Relaxed structures from a DFT study of interstitial O near the interface of SiO2 on Si3N4

They can include metastable forms and reference structures, such as a clean host or a free molecule. Learned potentials proposed many of the starting structures, and made any amorphous part.

A periodic cell (H22N162O151Si194), relaxed in HSE06:
529
Lattice="11.3 11.3 0 -11.3 11.3 0 0.0291 0.0511 25.4063" pbc="T T T"
O -4.986 10.142 0.149
O 6.3 10.138 0.136
Si 6.866 8.618 0.235
Si -4.43 8.62 0.256
Si -8.083 9.729 0.311
Si 3.227 9.719 0.311
O -0.8 10.572 0.327
O 10.498 10.586 0.327
O -2.28 5.896 0.359
N 1.808 6.454 0.364
O -2.293 17.206 0.371
N 1.795 17.777 0.355
N -0.581 19.171 0.439
N -0.557 7.85 0.473
Si -1.665 2.252 0.695
Si -1.66 13.555 0.698
O 5.002 5.914 0.795
N -7.105 8.368 0.816
N 4.202 8.358 0.813
O 5.004 17.219 0.791
O -0.212 2.943 0.94
N 1.688 9.258 0.879
N 1.679 20.569 0.883
O -0.211 14.251 0.952
Si 1.159 2.023 1.059
N -7.516 11.143 1.092
N 3.783 11.138 1.09
Si 1.16 13.33 1.067
Si -5.164 16.093 1.086
Si 6.137 16.096 1.081
N -2.996 3.096 1.298
Si 3.487 3.827 1.337
Si -5.785 10.907 1.29
Si 5.515 10.906 1.285
N -2.994 14.396 1.298
Si 3.486 15.138 1.333
Si -1.284 6.598 1.424
Si -1.288 17.92 1.415
N -5.025 12.332 1.629
N 6.273 12.333 1.622
O -8.741 13.84 1.685
O 2.562 13.849 1.688
N -6.202 14.808 1.73
N 5.096 14.813 1.724
N -4.678 7.957 1.837
N 6.631 7.958 1.824
N -2.028 12.172 1.826
N 9.268 12.173 1.827
Si -0.672 11.127 1.882
Si 10.624 11.129 1.884
N -0.089 5.495 2.019
Si 1.53 6.123 1.983
N -0.093 16.813 2.01
Si 1.527 17.438 1.975
Si -3.517 12.896 2.08
Si 7.78 12.896 2.079
N 0.682 0.882 2.213
N 0.684 12.183 2.214
N 2.72 16.269 2.343
N 2.725 4.957 2.35
N -4.184 5.28 2.43
Si -6.269 8.415 2.381
Si 5.039 8.411 2.374
N -4.184 16.581 2.433
Si 1.309 9.189 2.575
Si 1.307 20.496 2.579
Si -5.773 13.453 2.73
Si 5.523 13.454 2.722
Si -3.262 3.891 2.808
N -6.094 10.054 2.806
N 5.21 10.051 2.8
Si -3.26 15.193 2.808
N -2.15 7.1 2.902
H -1.021 9.056 2.943
N -0.31 9.772 2.854
Si -7.541 11.02 2.888
Si 3.761 11.016 2.885
N -2.148 18.412 2.9
H -1.025 20.357 2.946
N -0.314 21.074 2.856
Si -3.905 6.918 2.958
Si -3.902 18.222 2.952
N 1.476 7.539 3.083
N 1.476 18.847 3.083
N -4.216 13.844 3.416
N 7.078 13.843 3.414
Si -0.318 4.611 3.472
H 3.624 6.885 3.465
N -8.914 10.184 3.515
N 2.387 10.181 3.511
Si -0.318 15.921 3.462
H 3.62 18.187 3.475
N -6.988 12.565 3.638
N 4.311 12.563 3.632
N 0.877 3.417 3.749
N -1.81 3.845 3.748
N -6.9 7.487 3.693
N 4.405 7.482 3.685
N 0.876 14.724 3.741
N -1.807 15.149 3.744
Si 0.712 1.687 3.827
Si 0.71 12.992 3.826
Si 2.38 15.538 3.849
Si 2.381 4.231 3.857
H -1.564 1.879 4.103
H -1.565 13.189 4.104
N -0.833 1.275 4.442
N -0.836 12.58 4.44
Si -1.648 6.712 4.538
Si -1.645 18.019 4.534
N -4.48 7.376 4.581
N 6.822 7.38 4.575
N -0.14 17.298 4.647
N 2.409 5.659 4.736
N -0.142 5.993 4.652
Si 1.342 6.914 4.727
N 2.411 16.963 4.733
Si 1.343 18.218 4.728
N -9.337 12.436 4.902
N 1.962 12.438 4.898
N 3.431 3.519 5.003
N 3.43 14.822 4.993
N -2.869 5.553 5.114
Si -9.406 10.713 5.101
Si 1.892 10.715 5.095
Si -7.774 13.156 5.109
Si 3.525 13.159 5.102
N -2.865 16.858 5.109
Si -6.061 7.203 5.161
Si 5.241 7.202 5.155
H -3.881 13.763 5.199
H 7.417 13.757 5.202
Si -2.275 4.02 5.463
Si -2.273 15.326 5.46
N 0.323 10.412 5.667
N 0.326 21.709 5.674
N -2.041 7.777 5.844
Si -1.021 11.607 5.771
Si 10.283 11.606 5.777
N -2.038 19.08 5.844
Si -3.52 6.847 5.923
Si -3.518 18.151 5.917
Si 3.308 4.985 5.963
N 4.867 5.662 6.017
N -3.24 14.015 5.959
N 8.06 14.009 5.961
Si 3.306 16.285 5.961
N 4.865 16.962 6.021
N 1.857 7.694 6.211
N -8.231 10.138 6.243
N 3.068 10.139 6.236
N 1.858 18.994 6.215
N -2.385 10.681 6.266
N 8.919 10.681 6.27
H -0.461 5.008 6.371
H -5.751 10.663 6.431
H 5.548 10.665 6.426
H -0.46 16.313 6.37
N 5.06 8.271 6.547
N -6.24 8.27 6.555
N -1.133 4.307 6.659
N -7.125 12.828 6.687
N 4.175 12.831 6.681
N -1.132 15.613 6.658
Si -7.947 8.519 6.799
Si 3.353 8.52 6.792
Si -2.013 9.085 6.887
Si -2.009 20.385 6.89
Si -7.023 11.127 6.976
Si 4.275 11.129 6.969
N -0.57 0.85 7.314
N -0.574 12.151 7.308
N 2.283 5.169 7.374
N -4.302 6.554 7.397
Si 0.349 10.639 7.372
N 2.283 16.469 7.372
Si -5.509 16.571 7.428
Si 5.789 16.571 7.434
N -4.301 17.854 7.39
Si 0.352 21.937 7.38
Si -3.835 13.79 7.548
Si 7.466 13.789 7.55
N -5.24 14.843 7.649
Si 1.831 6.791 7.74
N -3.613 9.161 7.729
N 7.689 9.161 7.729
Si -3.327 10.895 7.739
Si 7.975 10.895 7.74
N 6.061 14.843 7.651
Si 1.832 18.091 7.744
Si -4.977 8.134 7.85
Si 6.324 8.134 7.841
N -0.548 9.284 7.94
N -4.509 12.171 7.914
N 6.792 12.171 7.911
N -0.546 20.583 7.949
N -9.671 11.507 8.14
N 1.628 11.509 8.13
Si -6.625 13.846 8.087
Si 4.675 13.846 8.084
Si -1.048 3.796 8.247
Si -1.048 15.097 8.245
N 0.585 3.158 8.272
N 3.165 7.693 8.322
N 0.586 14.459 8.267
N 3.167 18.991 8.329
Si 0.532 1.494 8.407
Si 0.53 12.796 8.399
N -2.373 2.715 8.502
N -2.373 14.016 8.498
Si 1.956 4.065 8.632
Si 1.957 15.365 8.629
N -7.09 10.844 8.702
N 4.209 10.845 8.695
N 4.905 5.543 8.846
N 0.582 6.951 8.935
N -8.036 14.388 8.88
N 3.266 14.389 8.877
N 4.905 16.844 8.854
N 0.584 18.251 8.94
N -2.426 11.158 9.175
N 8.877 11.16 9.176
Si -5.641 11.673 9.235
Si 5.659 11.672 9.227
Si 0.232 8.604 9.289
Si 0.235 19.903 9.299
Si 4.299 7.018 9.432
Si -8.711 10.97 9.432
Si 2.586 10.972 9.423
Si 4.301 18.319 9.443
N -5.68 8.15 9.464
N 5.619 8.146 9.452
N -1.081 4.862 9.59
Si -1.892 12.755 9.563
Si 9.41 12.755 9.57
N -1.078 16.159 9.591
H -6.024 16.285 9.605
H 5.279 16.287 9.611
N -6.21 13.159 9.708
N 5.09 13.158 9.704
N 1.68 9.552 9.852
N 1.685 20.849 9.863
N -0.212 1.263 9.963
N -0.215 12.563 9.953
H -1.922 4.822 10.145
H -1.921 16.124 10.143
N 1.707 4.836 10.161
Si 0.246 5.745 10.2
N 1.711 16.135 10.16
Si 0.247 17.042 10.202
N 6.47 10.649 10.28
N -4.833 10.652 10.293
Si -7.741 13.599 10.414
Si 3.561 13.598 10.411
Si -3.247 11.183 10.667
Si 8.052 11.181 10.665
N -8.895 12.295 10.665
N 2.401 12.298 10.656
Si -5.427 9.143 10.843
Si 5.871 9.143 10.826
N -0.406 8.681 10.878
N -0.399 19.979 10.892
N 3.859 6.502 11.023
H -2.506 7.033 11.042
N -2.859 12.88 10.958
N 8.441 12.877 10.963
N 3.866 17.8 11.036
H -2.503 18.336 11.046
Si 2.925 5.031 11.346
Si 2.93 16.327 11.344
Si 0.65 0.859 11.365
Si 1.16 9.218 11.449
Si 0.646 12.165 11.354
Si 1.169 20.512 11.461
N -7.644 14.781 11.709
N 3.665 14.779 11.707
N -0.13 6.259 11.837
Si -1.331 7.539 11.764
N -0.129 17.553 11.839
Si -1.329 18.836 11.774
O -4.242 8.754 11.919
O 7.047 8.754 11.91
N -6.82 9.176 11.917
N 4.47 9.189 11.884
N -2.588 10.771 12.223
N 8.709 10.763 12.221
Si -7.536 7.645 12.319
Si 3.758 7.658 12.294
N -10.353 10.677 12.268
N 0.933 10.681 12.256
N 2.033 8.03 12.384
N 2.038 19.321 12.398
Si -2.214 12.487 12.469
Si 9.083 12.477 12.474
N -0.513 1.597 12.584
N -0.509 12.91 12.57
O 2.236 5.431 12.776
O 2.24 16.723 12.773
Si 1.156 6.63 12.929
O 5.58 16.056 12.949
Si 1.157 17.918 12.93
Si -3.85 9.95 12.994
Si 7.437 9.95 12.985
N -5.204 11.069 13.023
N 6.095 11.087 13
O -5.731 16.05 12.958
N -1.693 8.17 13.314
Si -6.676 10.247 13.317
Si 4.614 10.275 13.272
Si -6.798 14.835 13.258
Si 4.509 14.844 13.259
N -1.699 19.456 13.328
H -1.122 8.984 13.514
O -8.036 11.108 13.519
O 3.262 11.148 13.459
H -1.127 20.267 13.539
O -3.265 12.971 13.633
O 8.04 12.961 13.645
O -5.904 13.545 13.566
O 5.403 13.558 13.591
N 4.642 7.089 13.731
N -6.648 7.077 13.763
Si -9.6 10.743 13.789
Si 1.711 10.763 13.765
Si -5.304 5.98 13.922
O -3.855 6.767 13.896
Si -4.787 12.466 13.925
Si 6.512 12.464 13.932
Si -5.32 17.285 13.917
O -3.866 18.054 13.869
Si 0.106 1.882 14.129
Si 0.112 13.197 14.113
O 1.157 3.095 14.218
O 1.132 14.435 14.218
O 0.844 6.91 14.507
Si -2.889 7.951 14.517
O 0.846 18.18 14.509
Si -2.917 19.24 14.512
O 3.579 3.704 14.625
N -3.713 9.463 14.645
N 7.556 9.451 14.632
O -10.365 11.877 14.608
O 0.964 11.905 14.584
O 3.569 15.034 14.612
O 1.521 9.456 14.665
O 1.488 20.73 14.675
N -6.426 9.573 14.91
N 4.833 9.604 14.861
O -1.07 2.134 15.185
Si 4.508 7.982 15.202
O -1.073 13.397 15.165
O -5.12 5.187 15.333
Si -6.774 7.949 15.253
O -5.147 16.517 15.344
Si 2.221 3.285 15.439
Si 1.536 8.052 15.449
O -4.889 11.87 15.444
O 6.406 11.85 15.443
Si 2.207 14.627 15.43
Si 1.528 19.324 15.453
Si -4.985 10.232 15.625
Si 6.278 10.216 15.61
O 3.058 7.671 15.818
O 3.054 18.967 15.83
O -2.187 7.756 15.956
O -2.254 19.038 15.968
O -5.665 7.431 16.345
O 5.667 7.518 16.258
O -8.935 13.175 16.286
O 2.366 13.217 16.267
O 1.532 4.387 16.459
O 1.519 15.73 16.455
Si -4.98 5.993 16.723
Si -5.046 17.369 16.71
Si -1.081 1.972 16.784
O -0.813 5.782 16.841
Si -1.076 13.261 16.767
O 0.828 8.26 16.877
O -0.878 17.081 16.857
O 0.809 19.512 16.877
O -2.587 12.869 17.115
O 0.029 0.906 17.25
Si -2.008 6.79 17.236
O 6.139 10.004 17.223
O -5.069 10.067 17.248
O 8.722 12.875 17.162
O -3.487 6.111 17.34
O 0.053 12.227 17.256
Si -2.075 18.085 17.258
Si 0.209 4.66 17.398
Si -9.668 12.16 17.378
Si 1.66 12.207 17.382
Si 0.181 15.977 17.389
O -3.574 17.436 17.39
O -0.691 3.339 17.51
O -9.356 10.546 17.472
O 1.961 10.588 17.497
O -0.696 14.643 17.454
O 5.208 5.374 17.695
O 5.458 16.451 17.756
O -4.416 14.66 17.997
Si 1.224 9.258 18.107
Si 1.2 20.526 18.094
Si -3.522 13.365 18.315
O -6.958 14.287 18.321
O 4.663 14.113 18.377
Si -5.77 15.355 18.547
Si 5.822 10.791 18.609
Si -5.411 10.9 18.604
O -6.866 11.606 18.642
Si 7.957 13.106 18.553
O 7.26 14.567 18.595
O -1.647 7.512 18.653
O 6.822 12.02 18.717
O 2.243 12.878 18.739
Si 5.785 15.225 18.739
O -1.687 18.81 18.668
O -0.223 20.973 18.728
O -0.198 9.684 18.761
O 4.368 11.481 18.753
O -4.393 12.124 18.785
O -9.135 12.792 18.775
O 0.585 5.077 18.897
O 0.544 16.371 18.898
Si -7.567 12.997 19.095
Si 3.81 12.957 19.129
O 2.112 8.404 19.193
O 2.082 19.688 19.191
Si -1.346 20.14 19.547
Si -1.325 8.833 19.554
O -2.592 13.872 19.568
O 9.036 12.809 19.71
O -2.738 9.572 19.789
O 8.548 9.59 19.774
O -1.831 12.661 19.82
O 6.024 9.851 19.921
O -5.26 9.957 19.919
O -5.576 15.929 20.043
O 3.849 6.553 20.201
O 5.729 15.931 20.183
O 3.826 17.868 20.218
Si 0.75 4.966 20.495
Si 2.523 7.463 20.469
Si 0.715 16.258 20.496
Si 2.487 18.763 20.478
O -7.381 13.393 20.646
O 1.865 3.819 20.726
O 3.914 13.416 20.672
O 1.831 15.111 20.723
O 1.325 6.438 20.907
Si 7.354 9.849 20.852
Si -3.933 9.871 20.853
O 1.295 17.73 20.91
Si 4.872 5.595 21.034
O -0.708 8.699 21.061
Si 4.829 16.918 21.088
O -0.716 20.043 21.052
Si 8.962 12.29 21.24
O -0.63 4.539 21.286
O -0.656 15.833 21.304
Si -2.26 12.243 21.37
Si 3.157 3.235 21.5
O -3.609 11.339 21.509
O 7.656 11.329 21.496
Si 3.125 14.547 21.509
O 10.228 11.356 21.602
O 2.912 8.424 21.724
O 2.854 19.749 21.721
O -1.052 11.283 21.785
O 4.059 4.51 21.928
O 5.841 6.493 21.939
O -2.327 2.403 22.036
O -5.515 6.536 21.985
O -4.071 8.726 21.994
O 7.25 8.709 21.999
O 3.982 15.847 21.965
O -2.334 13.667 22.122
Si -0.475 21.253 22.135
Si -0.444 9.855 22.19
O 1.131 10.186 22.378
O 1.102 21.556 22.368
Si -1.249 3.549 22.455
Si -1.258 14.843 22.478
O -8.622 13.763 22.81
O 2.662 13.764 22.818
Si -4.498 7.413 22.873
Si 6.815 7.39 22.862
O -0.005 2.686 22.999
Si -9.127 9.203 22.967
Si 2.219 9.156 22.975
O -0.007 13.986 23.01
O -3.214 6.499 23.277
O -3.201 17.789 23.284
O -1.138 9.325 23.538
O -1.179 20.762 23.499
Si 1.421 2.939 23.676
O -1.971 4.339 23.675
O 1.469 4.616 23.745
Si 1.414 14.245 23.689
O -1.965 15.633 23.704
O 1.313 8.095 23.808
O 1.455 15.923 23.757
O 1.265 19.446 23.801
O 3.685 6.528 24.013
O 3.675 17.849 24.017
O -8.092 9.824 24.064
O 3.237 9.805 24.066
Si -2.964 5.371 24.429
N -5.187 7.79 24.397
N 6.111 7.774 24.381
Si -2.965 16.667 24.442
Si 2.548 5.494 24.593
Si 2.54 16.808 24.591
H -1.749 13.126 24.733
H 9.536 13.128 24.727
O 1.514 1.889 24.907
O 1.512 13.193 24.917
O -4.369 4.768 25.019
O -4.372 16.064 25.024
Si -6.592 7.166 25.14
Si 4.712 7.154 25.137
Si -1.331 9.231 25.129
Si -1.344 20.567 25.089
O 3.357 4.225 25.195
O 3.352 15.54 25.192
Si 1.091 7.97 25.399
O -2.851 8.866 25.398
O 8.438 8.882 25.353
Si 1.073 19.293 25.392
